DFT results

initially bare Ge(100), with buckled dimers (p(2×2)), then modified (added F: 4.7 per nm²), recoil ejection of F from the surface, kick along the outward normal to the F atom, which has 1 F-Ge bond to the surface and is outermost, 1.28 nm² cell at 0 K, one trajectory after a recoil of 5.18 eV by r²SCAN molecular dynamics -> restoring force on F at 7.81 fs 3.43 eV/Å, restoring force on F at 17.49 fs 2.51 eV/Å, restoring force on F at 30.19 fs 1.19 eV/Å, restoring force on F at 43.3 fs 0.69 eV/Å, restoring force on F at 61.89 fs 0.34 eV/Å
fluorinated monoclinic HfO2(-111) with 18.3 × 10¹⁴ F atoms/cm², recoil ejection of F from the surface, 8.179 eV recoil of the topmost F atom (1 F-Hf bond to the surface) at 25° to the outward normal, random open azimuth, 1.31 nm² supercell, 0 K, one trajectory by r²SCAN molecular dynamics -> restoring force on F at 7.25 fs 3.77 eV/Å, restoring force on F at 14.62 fs 2.68 eV/Å, restoring force on F at 23.4 fs 1.74 eV/Å, restoring force on F at 35.52 fs 0.85 eV/Å, restoring force on F at 47.24 fs 0.44 eV/Å
F-modified Mo(110) (21.5 F nm⁻² added to the bare surface), recoil ejection of F from the surface, PKA: outermost F with 1 F–Mo bond to the surface, E_PKA = 5.745 eV, direction: outward normal, cell: 0.84 nm², temperature: 0 K, one trajectory by r²SCAN molecular dynamics -> restoring force on F at 7.48 fs 4.18 eV/Å, restoring force on F at 17.17 fs 2.73 eV/Å, restoring force on F at 30.45 fs 1.09 eV/Å, restoring force on F at 44.56 fs 0.30 eV/Å